Computed values

Within CHGNet 0.3.0 (machine-learned potential), SrGa4O7 in C2/c (+1.5% uniaxial strain along [010]) is found to have an E_strain of 0.851 meV atom⁻¹ and a uniaxial tensile stress (negative in compression) of 1.223 GPa. B1 TiC (+0.75% uniaxial strain along [001]) was studied in GFN1-xTB (tight binding), where its E_strain equals 0.630 meV atom⁻¹ and its uniaxial tensile stress (negative in compression) equals 2.613 GPa. Within r²SCAN, CuPt-ordered InAlP2 in R3m (-3% biaxial strain in the (0001) plane, other dimensions held) is found to have an E_strain of 26.55 meV atom⁻¹ and an average in-plane normal stress (+ tensile, − compressive) of -6.539 GPa. NaGdSe2 in R-3m (-0.8% biaxial strain in the (0001) plane) was studied in PET-OMat-S (machine-learned potential), where its E_strain equals 1.023 meV atom⁻¹ and its average in-plane normal stress (+ tensile, − compressive) equals -0.771 GPa. Within r²SCAN, LaInO₃ in P6₃/mmc (-2.4% biaxial strain in the (0001) plane) is found to have an E_strain of 12.35 meV atom⁻¹ and an average in-plane normal stress (+ tensile, − compressive) of -5.247 GPa. Within LDA, ordered Cs₀.₅K₀.₅SbS₀.₅Se₁.₅ in P1 (-0.75% biaxial strain in the (001) plane) is found to have an E_strain of 0.281 meV atom⁻¹ and an average in-plane normal stress (+ tensile, − compressive) of -0.187 GPa. Within PET-MAD-S 1.6+D3(BJ) (machine-learned potential), ordered AlP₀.₅As₀.₅ in P-4m2 (-3% biaxial strain in the (110) plane) is found to have an E_strain of 14.75 meV atom⁻¹ and an average in-plane normal stress (+ tensile, − compressive) of -3.851 GPa. Within LDA, InGaSTe₂ in Cc (-0.5% biaxial strain in the (001) plane) is found to have an E_strain of 0.313 meV atom⁻¹ and an average in-plane normal stress (+ tensile, − compressive) of -0.377 GPa. Within MS1, Cs₂CdS₂ in Ibam (+1.6% biaxial strain in the (010) plane, other dimensions held) is found to have an E_strain of 2.083 meV atom⁻¹ and an average in-plane normal stress (+ tensile, − compressive) of 0.689 GPa. Pt2Si in I4/mmm (-1.2% biaxial strain in the (100) plane) was studied in PET-OMAD-S (machine-learned potential) (remark: doubtful), where its E_strain equals 3.403 meV atom⁻¹ and its average in-plane normal stress (+ tensile, − compressive) equals -3.054 GPa. InN (+3.6% shear strain between [1-100] and [11-20]) was studied in MS2, where its E_strain equals 3.539 meV atom⁻¹ and its tangential stress equals 1.974 GPa. Ba₂Sn₃O₈ in C2/m (+1.5% biaxial strain in the (001) plane) was studied in PBEsol, where its E_strain equals 2.751 meV atom⁻¹ and its average in-plane normal stress (+ tensile, − compressive) equals 1.798 GPa. Within MACE-MPA-0 (machine-learned potential), ordered In₀.₈Ga₀.₂P in I-4 (-4.5% uniaxial strain along [100], other dimensions held) is found to have an E_strain of 18.18 meV atom⁻¹ and a uniaxial tensile stress (negative in compression) of -5.236 GPa. Within PET-OMat-S (machine-learned potential), HZnOF in Pnma (+3% shear strain between [100] and [010]) is found to have an E_strain of 0.771 meV atom⁻¹ and a tangential stress of 0.795 GPa. Within PET-OMat-S (machine-learned potential), FeV in Pm-3m (-3% biaxial strain in the (001) plane) is found to have an E_strain of 10.35 meV atom⁻¹ and an average in-plane normal stress (+ tensile, − compressive) of -4.724 GPa. Within HISS, TiMoGeC₃ in P3m1 (-0.8% biaxial strain in the (0001) plane) is found to have an E_strain of 2.411 meV atom⁻¹ and an average in-plane normal stress (+ tensile, − compressive) of -3.867 GPa. InSb (+1.2% uniaxial strain along [110]) was studied in PBEsol, where its E_strain equals 0.631 meV atom⁻¹ and its uniaxial tensile stress (negative in compression) equals 0.646 GPa. Within r2SCAN+D3(BJ)-ATM, ordered In₀.₅Al₀.₅P₀.₂₅As₀.₇₅ in R3m (+3.38% shear strain between [1-100] and [11-20]) is found to have an E_strain of 3.610 meV atom⁻¹ and a tangential stress of 1.388 GPa. YScGaN₃ in P3m1 (+1% uniaxial strain along [1-100]) was studied in PET-OMat-S (machine-learned potential), where its E_strain equals 0.117 meV atom⁻¹ and its uniaxial tensile stress (negative in compression) equals -0.775 GPa. Within LDA, InTaO₄ in Cmmm (+2% uniaxial strain along [100], other dimensions held) is found to have an E_strain of 6.653 meV atom⁻¹ and a uniaxial tensile stress (negative in compression) of 9.515 GPa. Within r²SCAN, InAl3AsSb3 in Cm (+3% biaxial strain in the (001) plane) is found to have an E_strain of 15.73 meV atom⁻¹ and an average in-plane normal stress (+ tensile, − compressive) of 2.809 GPa. Within PBEsol, Cd₆SeS₃Te₂ in C2 (+3.6% shear strain between [100] and [010]) is found to have an E_strain of 2.403 meV atom⁻¹ and a tangential stress of 0.759 GPa. Within MACE-MPA-0+D3(BJ) (machine-learned potential), ordered InAs₀.₂₅P₀.₂₅Sb₀.₅ in I-4 (-1% uniaxial strain along [001]) is found to have an E_strain of 0.257 meV atom⁻¹ and a uniaxial tensile stress (negative in compression) of -0.270 GPa. Within HSE06, ordered Sn₀.₂₅Ge₀.₁₂₅Si₀.₆₂₅ in P3m1 (+1.6% biaxial strain in the (0001) plane, other dimensions held) is found to have an E_strain of 6.983 meV atom⁻¹ and an average in-plane normal stress (+ tensile, − compressive) of 2.818 GPa.